Calculated properties

When a neutral Ag interstitial in NiAuAgIn2 (P3m1) (30-atom cell) is calculated with DFT-r2SCAN (remark: doubtful: the cell, or its vacuum, may be too small for this result), the maximum host-atom displacement is 1.062 Å.
We ran r2SCAN+D3(BJ) on CuH6N2Br (C2/c) and found that its calculated largest E_g near the Fermi energy is 2.428 eV and its calculated energy gap between occupied and unoccupied states is 2.428 eV.